C₂CrTi (R3̄m, no. 166) (+0.5% biaxial strain in the (0001) plane) was studied in PBEsol, where its strain normal to the (0001) plane equals -0.312 %.

Within PBE, Ga₂Hf₃W₃ (R32, no. 155) (+0.5% biaxial strain in the (0001) plane) is found to have a strain normal to the (0001) plane of -0.551 %.

Within PBEsol, Ni7Al2Ge2 (P-6m2) (-2.25% biaxial strain in the (0001) plane) is found to have a strain normal to the (0001) plane of 1.210 %.

Within r2SCAN, beta-N₄Sn₃ (-1% biaxial strain in the (0001) plane) is found to have a strain normal to the (0001) plane of 0.581 %.

Within PBE, 4H-SZn (+1.2% biaxial strain in the (0001) plane) is found to have a strain normal to the (0001) plane of -0.695 %.

SiO2 (P6222) (-1.2% biaxial strain in the (0001) plane) was studied in PBEsol, where its strain normal to the (0001) plane equals 1.413 %.

Within PBE, ordered Ga₀.₅Al₀.₅N (P3m1, no. 156) (+0.75% biaxial strain in the (0001) plane) is found to have a strain normal to the (0001) plane of -0.353 %.

Within PBE, CFKO₃Sr (P6̄m2, no. 187) (+1% biaxial strain in the (0001) plane) is found to have a strain normal to the (0001) plane of -0.368 %.

Within PBE, calcite-type BO₃Sc (+3.6% biaxial strain in the (0001) plane) is found to have a strain normal to the (0001) plane of -3.486 %.

AlGa₅N₅P (P3m1, no. 156) (+1.5% biaxial strain in the (0001) plane) was studied in PBE, where its strain normal to the (0001) plane equals -0.696 %.

wurtzite AsGa (P6₃mc, no. 186) (+1.5% biaxial strain in the (0001) plane) was studied in PBEsol, where its strain normal to the (0001) plane equals -0.601 %.

ReO3 (P6322) (+1.5% biaxial strain in the (0001) plane) was studied in PBEsol, where its strain normal to the (0001) plane equals -1.076 %.

CHf₂N₂Zr₂ (R3m, no. 160) (+0.75% biaxial strain in the (0001) plane) was studied in PBEsol, where its strain normal to the (0001) plane equals -0.468 %.

Within PBEsol, hexagonal Na₃Sb (+1.6% biaxial strain in the (0001) plane) is found to have a strain normal to the (0001) plane of -0.286 %.

ordered Sn₀.₁₂₅Si₀.₈₇₅C (P3m1, no. 156) (+1.2% biaxial strain in the (0001) plane) was studied in r2SCAN, where its strain normal to the (0001) plane equals -0.241 %.

Within PBE+D3(BJ), ReS₂Se₂Ti (P6̄m2, no. 187) (-1.5% biaxial strain in the (0001) plane) is found to have a strain normal to the (0001) plane of 0.465 %.